DFT results

r²SCAN with independent particles and HSE06's gap, at 589 nm predicts that HfZrO2Se2 (space group R3) has a birefringence at 589 nm, if that lies below the direct gap of 0.002 and a refractive index at 589 nm, if that lies below the direct gap of 2.89.
DFT-r2SCAN gives NiCuBe₃Zn (space group #160) a volume of 10 Å³ per atom.
r²SCAN+rVV10 gives Zr₂TiBeN (space group #63) a density of 5.68 g/cm³, an energy above competing phases of 29 meV/atom, a cohesive energy of 6.04 eV/atom and a states at Fermi level of 0.58 per eV per atom.
r²SCAN, of the electrons alone, at long wavelengths gives NaBi₃O₄Cl₂ (space group #38) a birefringence of 0.166 and a refractive index of 2.180.